Simulation summary

Task: estimate the HSE06 result for the W_i defect in 4H-silicon carbide (4H polytype, charge +3, spin 1/2, about Cs symmetry, nucleus: Si with 4 C at 1.77 to 2.04 Å and 1 W at 2.33 Å, 2.33 Å from the atom with the most spin, mean of 2 alike).
Answer: ∫(ρ↑ − ρ↓) dV over the atom's Voronoi cell 0.032 electrons, spin-up minus spin-down s occupation in the atom's PAW sphere -0.002 electrons and integrated d spin density inside the atomic PAW sphere 0.016 electrons

Task: estimate the PBEsol result for interstitial oxygen impurity in an asymmetric Σ75 coincidence boundary of fcc rhodium, (3 -4 0)/(2 -11 10), 52.2° (site ranked 3 of 164 from the most stable by a learned potential, 0.92 solute atoms per nm²) (remark: not checked against measurements).
Answer: solute segregation energy with respect to the most stable solute site in bulk Rh (negative for attraction) -1.74 eV

Task: estimate the r2SCAN on r2SCAN+rVV10 geometries result for intact adsorbed Mo(CO)6 on clean m-ZrO2(-111) (coverage 0.75 per nm²).
Answer: adsorbate-induced vacuum level shift relative to the adsorbate-free surface 0.56 eV

Task: estimate the r2SCAN result for an O atom (bonded to 2 Ga and 1 Zn; 3.11 Å from the defect) at an O vacancy holding two H (charge +2; as one H on metal and a hydroxyl; the missing O was bonded to 1 Ga and 3 Zn; nearest metals Zn at 1.8 Å, Zn at 1.9 Å, Zn at 2.1 Å, Ga at 2.4 Å and In at 3.4 Å) in amorphous indium gallium zinc oxide with an atomic ratio of In:Ga:Zn = 1:2:1 (remark: such values missed their lab check; a learned potential made the glass).
Answer: C_Q(¹⁷O) -5.31 MHz and electric-field-gradient (EFG) asymmetry η 0.78